DFT results

DD-r2SCANH with spin-orbit coupling run on antimony(V) oxide in C2/c, no. 15 finished: calculated energy band gap = 3.3 eV; vs experimental value: Sb2O5 (phase not stated): band gap = 3.0 eV (anodic passive film on the metal)
G0W0 with spin-orbit coupling run on CaPbCdF6 in P-3m1, no. 164 finished: calculated energy band gap = 6.1 eV